{"formula": "the reactant complex of the gas-phase protolysis Pt(acac)2 + CH3CH(CH3)OH → Pt(CH3CH(CH3)O)(acac) + Hacac", "case": "singlet; Hacac: acetylacetone (enol), acac: acetylacetonate", "xc": "ωB97X-D3(BJ)", "r(H–O) for the bond made in the reaction [angstrom]": 2.19, "Mayer bond order of the new H–O bond made by the reaction": 0.00}